{"compound": "cubic tantalum mononitride (TaN)", "space_group": "Fm-3m", "system": "under uniaxial tension along [111], all other stress components relaxed", "method": "r²SCAN", "remark": "in r2SCAN the structure is unstable, or nearly so, even before it's strained", "d_min(Ta–N) at peak stress (neighbor pairs of the unstrained lattice) [Å]": 2.54, "max. Ta-N interatomic distance at max. stress (zero-strain neighbor list) [Å]": 2.54}
{"compound": "gaseous Ta(NEt)(NEtMe)3", "method": "PBE0-D3(BJ)", "shortest Ta–N bond distance between the central atom and a ligand [Å]": 1.768, "r_max(Ta–N), central atom to ligand [Å]": 1.995, "q_IAO of the central Ta [e]": 1.39, "central-atom Ta charge from Bader charge analysis [e]": 2.55}